Simulation summary

| Crystal | Space group | System | Functional | Remark | Relative energy vs. the Pmm2 ordering with 57% heteroatomic pairs [meV per atom] |
|---|---|---|---|---|---|
| V2TiReS8 | Pmm2 | Pmm2 order with 0% unlike pairs | PET-OMat-S (machine-learned potential) | doubtful: it includes the strain energy of another functional's geometry | -10.72 |
| orthorhombic Mo2ReSnS8 | Amm2 | - | HSEsol | doubtful: it includes the strain energy of another functional's geometry | -8.946 |